Computed values

- SnPbF4 (space group #123): MS2 (remark: doubtful: the cell and its end members may not have kept one structure) E_mix (ref. PbF2 and SnF2, both Fm-3m) -0.043 meV atom⁻¹
- SnPb3F8 (space group #221): DFT-PBEsol (remark: doubtful: the cell and its end members may not have kept one structure) E_mix (ref. PbF2 and SnF2, both Fm-3m) 0.301 meV atom⁻¹